Computed values

hybrid DFT (HSE06) gives Ga2Ru3Nb3 [No. 160] a theoretical band gap Eg of 0.00 eV.

optB88-vdW gives Cd2Ge3O8 [C2/m] a theoretical band gap Eg of 1.80 eV.

hybrid DFT (HSE06) gives Ta3N5 (tantalum(V) nitride) [No. 63] ((100) biaxial strain, ε∥ = +1%, ε⊥ = 0) a theoretical band gap Eg of 2.26 eV.

LC-ωPBE gives PtPd2Y3Li3Si3 [No. 9] a theoretical band gap Eg of 4.75 eV.

evGW0@r2SCAN predicts that ZrHgAg2S2Te2 [No. 5] has a theoretical band gap Eg of 1.29 eV.

PBEsol+D3 gives MgCa4SrS6 [No. 12] a theoretical band gap Eg of 2.38 eV.

In experiments on ZrSi (phase not stated), the band gap is 0 eV (metallic, no gap). optB88-vdW predicts that ZrSi (zirconium monosilicide) [No. 65] has a theoretical band gap Eg of 0.00 eV.

In the lab, RhCr3 (Pm-3n) shows a band gap of 0 eV (A15, a metal, no gap). HISS predicts that A15 RhCr3 [No. 223] has a theoretical band gap Eg of 0.00 eV.

hybrid DFT (HSE06) predicts that Bi2Sc2TeSe [No. 99] (biaxially strained by -1% in the (100) plane) has a theoretical band gap Eg of 0.00 eV.

hybrid DFT (HSE06) gives Al4N2PAs [No. 8] (lattice fixed to that of Ga4N2PAs) a theoretical band gap Eg of 0.00 eV.

B1WC predicts that GaAlSc2N4 [No. 6] (P = 5 GPa) has a theoretical band gap Eg of 2.75 eV.

DFT (r2SCAN) predicts that CsTl4H5 [No. 166] has a theoretical band gap Eg of 0.00 eV.

hybrid DFT (HSE06) predicts that AuNiBa6 [No. 163] (shear strain of +0.75% between the [1-100] and [0001] directions) has a theoretical band gap Eg of 0.00 eV.

HISS predicts that CaMg3La2Pt4 [C222] has a theoretical band gap Eg of 0.00 eV.

DFT (LDA) predicts that Ag4WO5 [I4/m] has a theoretical band gap Eg of 0.00 eV.

Experiment gives GaAgP2Se6 (α, orthorhombic, Pbca) a band gap of 2.6 eV. r2SCAN+D3(BJ) gives GaAgP2Se6 [No. 163] a theoretical band gap Eg of 0.81 eV.